Computed values

| Crystal | Space group | System | Method | Result | lab value |
|---|---|---|---|---|---|
| hexagonal Pb2Rh3La | P6/mmm | - | DFT-r2SCAN | ρ_calc 11.26 g cm⁻³; cohesive energy per atom 4.69 eV per atom; density of states at the Fermi level 0.40 per eV per atom | - |
| cubic Li3Bi | Fm-3m | - | r²SCAN+rVV10 | ρ_calc 5.13 g cm⁻³; cohesive energy per atom 2.47 eV per atom | density = 4.98 g/cm³ (cubic) |
| scheelite-type PrAsO4 | - | - | DFT-r2SCAN | ρ_calc 5.97 g cm⁻³; ΔE vs. competing phases -226 meV/atom | - |
| triclinic NSF | P1 | - | r²SCAN+D4 | ρ_calc 2.04 g cm⁻³ | NSF (tetragonal, P-421c): density = 2.326 g/cm³ (293 K) |
| CrMnGaC | R3m | - | DFT-PBE | ρ_calc 6.99 g cm⁻³; ΔE vs. competing phases 20 meV/atom; density of states at the Fermi level 0.46 per eV per atom | - |
| Fe2MnGa | P4/mmm | no spin | DFT-r2SCAN | ρ_calc 8.98 g cm⁻³; cohesive energy per atom 3.36 eV per atom; density of states at the Fermi level 1.51 per eV per atom | - |
| tetragonal BeCa2N2 | I4/mmm | - | r²SCAN+rVV10 | ρ_calc 2.72 g cm⁻³; ΔE vs. competing phases -32 meV/atom; cohesive energy per atom 4.77 eV per atom | - |
| monoclinic Mn3B2O6 | C2/m | - | r²SCAN+U | ρ_calc 3.94 g cm⁻³; ΔE vs. competing phases 31 meV/atom | Mn3B2O6 (jimboite, Pnnm): density = 4.09 g/cm³ (calculated from X-ray cell) |
| hexagonal Al3Pd2Gd | P6/mmm | - | DFT-r2SCAN | ρ_calc 7.08 g cm⁻³; ΔE vs. competing phases -37 meV/atom; cohesive energy per atom 4.71 eV per atom; density of states at the Fermi level 0.39 per eV per atom | - |
| CsCaCl3 | P63/mmc | - | r²SCAN+rVV10 | ρ_calc 2.94 g cm⁻³; ΔE vs. competing phases 29 meV/atom; cohesive energy per atom 4.05 eV per atom | CsCaCl3 (Pm-3m): density = 2.9 g/cm³ |
| tetragonal Fe2ThB2 | I4/mmm | - | DFT-PBE | ρ_calc 9.34 g cm⁻³; ΔE vs. competing phases 22 meV/atom; cohesive energy per atom 6.15 eV per atom; density of states at the Fermi level 0.78 per eV per atom | - |
| cubic NpBiCs2O6 | Fm-3m | - | DFT-r2SCAN | ρ_calc 7.71 g cm⁻³; ΔE vs. competing phases 68 meV/atom; cohesive energy per atom 4.66 eV per atom | - |
| Lu2Ni3Zn14 | R-3m | - | DFT-r2SCAN | ρ_calc 8.74 g cm⁻³; ΔE vs. competing phases -43 meV/atom; cohesive energy per atom 2.60 eV per atom; density of states at the Fermi level 0.36 per eV per atom | - |
| trigonal Mo2TlRbO8 | P-3 | - | DFT-r2SCAN | ρ_calc 4.52 g cm⁻³; ΔE vs. competing phases 15 meV/atom; cohesive energy per atom 4.95 eV per atom | - |
| trigonal Tl2Te | P-3m1 | - | r²SCAN+rVV10 | ρ_calc 8.60 g cm⁻³; cohesive energy per atom 2.72 eV per atom | Tl2Te (C2/c): cohesive energy = 2.22 eV per atom (heats of formation) |
| rhombohedral InMg4Ca3Sr2 | R-3m | - | DFT-PBE | ρ_calc 2.58 g cm⁻³; ΔE vs. competing phases 39 meV/atom; cohesive energy per atom 1.88 eV per atom; density of states at the Fermi level 0.81 per eV per atom | - |